DFT results

At the PBEsol level, AlCu (P-1) shows an electronic DOS in a window of about ±0.2 eV centered on the Fermi energy of 0.214 states/eV per atom.